O6 S1 Te1 (R-3), on the lattice of TeSeO6 by GGA-PBEsol (remark: doubtful) -> static dielectric constant ε0 36.9
Hf2SiGeO8 (I-4m2) by r2SCAN+D3(BJ) -> static dielectric constant ε0 12.9
Cd1 O4 Sc2 (R3m) by r2SCAN+D3(BJ)-ATM -> static dielectric constant ε0 18.5
Cd1 Sb2 (Pna21) by GGA-PBEsol (remark: doubtful) -> static dielectric constant ε0 15.8
Cs2AcLaTeS3 (Pm) by GGA-PBEsol -> static dielectric constant ε0 13.9
SrCaNI (R3m) by GGA-PBEsol -> static dielectric constant ε0 15.3
ordered AgAlSeTe0.5S0.5 (P1), at 4 GPa by GGA-PBEsol -> static dielectric constant ε0 10.3
Ra2SrBr6 (P-62m), on the lattice of Ba2SrBr6 by r²SCAN -> static dielectric constant ε0 8.7